With GGA-PBEsol, we obtain for Ir2NpSi2 (Cmme, No. 67) (remark: not the ground state) a D(E) averaged from about 0.4 eV below to about 0.4 eV above E_F of 1.606 states/eV per atom, a spin polarization near the Fermi level of 67.99 % and a maximum local spin moment of 3.319 μ_B. Calculations on Sc3CoRh2Pt6 (C2/m) with GGA-PBEsol yield a mass density of 14.57 g/cc, a mean nearest-neighbour (NN) spacing of 2.737 Å, a unit-cell parameter a of 9.600 Å, a length of lattice vector b of 5.513 Å, a length of lattice vector c of 6.763 Å and a lattice parameter β (conventional cell) of 90.35 °. Calculations on titanium-site gallium (Ga_{Ti}) in pyrochlore Ti2Lu2O7 (on 1 of 8 sublattice sites) with r²SCAN yield a unit-cell parameter a of 9.995 Å, an average distance from the dopant site to its 6 nearest neighbors of 1.969 Å and a relative change in volume per atom of -0.139 %. Calculations on the Ti6CBi2(101) surface (I4/mmm, No. 139) (d_slab = 9.7 Å) with WC yield a D(E) averaged from about 0.2 eV below to about 0.2 eV above E_F of 1.226 states/eV per atom.